First-principles data

| compound | symmetry | method | result |
|---|---|---|---|
| Ca2LaGa3 | Cmmm, no. 65 | DFT (r2SCAN) | shortest Ca–Ga bond length 3.12 Å; shortest La–Ga bond length 3.20 Å |
| CrPt9Ga2 | P4/mmm, no. 123 | DFT (r2SCAN) | shortest Cr–Pt bond length 2.75 Å; shortest Pt–Ga bond length 2.75 Å; Pt–Pt nearest-neighbor distance 2.75 Å |
| ScTiCu4GaAl | P4/mmm, no. 123 | DFT (r2SCAN) | shortest Cu–Ga bond length 2.59 Å; shortest Ti–Cu bond length 2.59 Å; shortest Cu–Al bond length 2.66 Å; shortest Sc–Cu bond length 2.66 Å |
| Rb2NaCrCl6 | Fm-3m, no. 225 | r2SCAN+U+rVV10 | shortest Cr–Cl bond length 2.35 Å; shortest Na–Cl bond length 2.67 Å; shortest Rb–Cl bond length 3.56 Å |
| Ti5Fe4Au | P4/mmm, no. 123 | DFT (r2SCAN) | shortest Ti–Fe bond length 2.55 Å; shortest Ti–Au bond length 2.85 Å |
| Ca8Pt2Zn | Cm, no. 8 | DFT (r2SCAN) | shortest Ca–Pt bond length 2.94 Å; shortest Ca–Zn bond length 3.19 Å |
| FrRaNbSe4 | P21/m, no. 11 | r2SCAN+rVV10 | shortest Nb–Se bond length 2.38 Å; shortest Ra–Se bond length 3.39 Å; shortest Fr–Se bond length 3.73 Å |
| C14H12BrClN2O4 | P21, no. 4 | r2SCAN+rVV10 | shortest H–N bond length 1.02 Å; shortest C–H bond length 1.08 Å; shortest C–O bond length 1.21 Å; shortest C–N bond length 1.31 Å; C–C nearest-neighbor distance 1.37 Å; shortest C–Cl bond length 1.81 Å |
| Nb2MnIn | P4/mmm | DFT (r2SCAN) | shortest Nb–Mn bond length 2.85 Å; In–In nearest-neighbor distance 2.91 Å |
| Tl3Bi3NpSe8 | R-3m, no. 166 | r2SCAN+rVV10 | shortest Np–Se bond length 2.85 Å; shortest Bi–Se bond length 2.94 Å; shortest Tl–Se bond length 3.24 Å |
| Rb2CaEuP2 | P-4m2, no. 115 | r2SCAN+rVV10 | shortest Ca–P bond length 2.92 Å; shortest Eu–P bond length 2.92 Å; shortest Rb–P bond length 3.39 Å |
| AlSeCl7 | P1, no. 1 | r2SCAN+rVV10 | shortest Al–Cl bond length 2.11 Å; shortest Se–Cl bond length 2.15 Å |